First-principles data

[PBEsol] GeInMoS₈Y (I4̄m2, no. 119) (remark: doubtful: the cell and its end members may not have kept one structure): formation energy referenced to the I4̄m2 phases of Y₂GeMoS₈ and In₂GeMoS₈ = 46.28 meV atom⁻¹